- protolytic elimination of HCl from BCl2NH2 + NH3 to form BCl(NH2)2 in the gas phase: ωB97M-V//ωB97X-D3(BJ) (remark: this method missed its lab check on activation energies) enthalpic barrier at 298 K from infinitely separated reactants along the singlet reaction path 33.1 kJ/mol
- protolytic elimination of CH3CHCH2 from Ni(CH2CHCH2)2 + HBr to form Ni(CH2CHCH2)Br in the gas phase: PW6B95-D3(BJ)//ωB97X-D3(BJ) (remark: the same calculation in ωB97M-V missed its lab check on activation energies) enthalpic barrier at 298 K from infinitely separated reactants along the singlet reaction path 22.5 kJ/mol
- protolytic elimination of HF from WH(O)F3 + H2 to form WH2(O)F2 in the gas phase: PBE0-D3(BJ)//ωB97X-D3(BJ) (ωB97X-V for some structures) (remark: the same calculation in ωB97M-V missed its lab check on activation energies) enthalpic barrier at 298 K from infinitely separated reactants along the singlet reaction path 142.4 kJ/mol
- the gas-phase ligand exchange ReCl5 + SiH3N(CH3)2 → Re(N(CH3)2)Cl4 + SiH3Cl: ωB97M-V//ωB97X-D3(BJ) (remark: not checked against measurements; strong spin-orbit coupling is left out) enthalpy barrier at 298 K with respect to the free reactants on the triplet potential energy surface -15.9 kJ/mol
- protolytic elimination of HCl from TaCl5 + HBr to form TaBrCl4 in the gas phase: PBE0-D3(BJ)//ωB97X-D3(BJ) (remark: the same calculation in ωB97M-V missed its lab check on activation energies) enthalpic barrier at 298 K from infinitely separated reactants along the singlet reaction path 5.1 kJ/mol
- ligand-exchange pathway from PtCl2(CO)2 + Ga(CH3)3 to Pt(CH3)Cl(CO)2 + Ga(CH3)2Cl in the gas phase: PBE0-D3(BJ)//ωB97X-D3(BJ) (remark: not checked against measurements) enthalpic barrier at 298 K from infinitely separated reactants along the singlet reaction path 27.9 kJ/mol
- protolytic elimination of CH4 from Nb(CH3)3Cl2 + CH3OH to form Nb(CH3O)(CH3)2Cl2 in the gas phase: PBE0-D3(BJ)//ωB97X-D3(BJ) (remark: the same calculation in ωB97M-V missed its lab check on activation energies) enthalpic barrier at 298 K from infinitely separated reactants along the singlet reaction path 26.4 kJ/mol
- the gas-phase protolysis SiI(OCH3)3 + HI → SiI2(OCH3)2 + CH3OH: PBE0-D3(BJ)//ωB97X-D3(BJ) (remark: the same calculation in ωB97M-V missed its lab check on activation energies) enthalpic barrier at 298 K from infinitely separated reactants along the singlet reaction path 69.2 kJ/mol